Simulation summary

Compound	Space group	Case	experiment	Method	Remark	E_vac − E_VBM [eV]
GaS	-	As_S defect in a sheet, doped with 12.5% arsenic, biaxially strained in-plane by +1.2%	-	HSE03	doubtful	6.3
InAlN₂ (112̄0) surface	P3m1	5.0 Å thin film	-	PBE	-	5.1
In₂AlAs₃ (100) surface	I4̄m2	10.5 Å thin film	-	PBE	-	4.9
KSn₂AsBr₂ (112̄0) surface	P6̄m2	8.3 Å thin film	-	PBEsol	-	4.0
Sb4S3Te3	C2/m	(010) surface, 4.1 Å film	-	LDA	-	5.0
LiNO₂ (100) surface	Imm2	9.9 Å thin film	-	HSE06@PBE	-	7.7
ScAlN₂ (112̄0) surface	P3m1	5.0 Å thin film	-	PBE	-	4.1
MgO	Fm-3m	(001) surface, 12.6 Å film	MgO (Fm-3m): ionisation energy 6.7 eV (MIES)	PBEsol	-	5.3